## tetragonal Ga$_6$CuY (space group P4/mmm)
DFT-r2SCAN results
states at the Fermi level per eV per atom of its element (Y 4d): 0.23
states at the Fermi level per eV per atom of its element (Cu 3d): 0.026
states at the Fermi level per eV per atom of its element (Ga 4s): 0.049
states at the Fermi level per eV per atom of its element (Ga 4p): 0.12

## monoclinic C$_7$H$_3$NO$_6$U (space group P2$_1$/c)
r²SCAN+rVV10 results
magnetic moment: 0.00 μB/atom

## triclinic KSb$_2$Cl$_7$ (space group P$\bar{1}$)
r²SCAN+rVV10 results
volume: 28.8 Å³/atom

## TlBa2O3Br (space group P4/nmm)
DFT-r2SCAN results
electron density of states mass: 0.31 m_e
effective density of conduction states at 300 K: 4.4e+18 per cm³
distance to the next conduction band: 0.18 eV
hole mass: 0.78 m_e
hole density of states mass: 2.0 m_e
effective density of valence states at 300 K: 7.1e+19 per cm³